First-principles data

r2SCAN gives the gallium hafnium tantalum nitride Ga2HfTaN5 (No. 29) a theoretical bandgap energy of 1.40 eV. the RPA on formation and cohesion (on r²SCAN's orbitals) gives the Pd-In compound Pd7In5 (No. 10) (remark: from fcc In) a formation energy in the random phase approximation of -0.60 eV per atom. r2SCAN predicts that Nb4BN2 (Cmcm) has a ΔH_f of -0.95 eV per atom. PBEsol predicts that Zr6MnRu3Ga2O2 (R-3m) has a crystallographic density D_x of 8.47 g/cm³, a decomposition energy (negative if stable) of 35 meV atom⁻¹ and a density of states at the Fermi energy of 0.56 per eV per atom. r²SCAN+U+rVV10 gives the manganese tin vanadium oxide MnSnVO6 (No. 18) a crystallographic density D_x of 5.64 g/cm³, a decomposition energy (negative if stable) of 28 meV atom⁻¹ and a density of states at the Fermi energy of 0.05 per eV per atom. r2SCAN predicts that NiInC (Pm) has a ΔH_f of -0.08 eV per atom. r2SCAN predicts that the thulium scandium vanadium germanide Tm3ScV4Ge4 (No. 99) has a shear modulus of 64 GPa and a Young's modulus E of 156 GPa. r2SCAN gives the cobalt aluminum boride Co3Al2B2 (No. 65) a r2SCAN saturation magnetization μ_0M_s of 0.38 T, a magnetic anisotropy field μ₀H_K calculated self-consistently with r²SCAN of 1.1 T, a self-consistent r2SCAN energy-product limit of 29 kJ/m³ and a self-consistent magnetic hardness factor κ at the r2SCAN level of 1.19. r²SCAN+U gives Mn2IrO6 (P21/c) an atomic volume of 9.8 A^3/atom. r²SCAN+rVV10 predicts that Li2PdO6H6 (No. 147) has a crystallographic density D_x of 3.43 g/cm³, a decomposition energy (negative if stable) of -1 meV atom⁻¹ and an E_coh of 3.82 eV per atom. r²SCAN+U predicts that NiTl2GeO5 (No. 1) has a theoretical bandgap energy of 0.59 eV. r2SCAN predicts that the Mn-Co compound Mn3Co (No. 71) has an atomic volume of 12.9 A^3/atom.